First-principles data

Calculations on monoclinic TiRhZn2 [P2_1/m] with DFT (r2SCAN) yield a plasma frequency of 3.69 eV, a rms Fermi velocity of 3.63 ×10⁵ m/s, a resistivity times mean free path of 14.7 ×10⁻¹⁶ Ω m², a lowest plasma frequency of 3.02 eV, a highest plasma frequency of 4.70 eV and a resistivity times mean free path along best axis of 10.5 ×10⁻¹⁶ Ω m².
Calculations on cubic Am2Ru2O7 [Fd-3m] with DFT (r2SCAN) yield a volume of 12.4 Å³/atom.